Computed values

| crystal | space group | theory | modulus of rigidity (G) [GPa] | elastic modulus [GPa] |
|---|---|---|---|---|
| LaB2C2 | P4/mbm | PBEsol | 122 | 296 |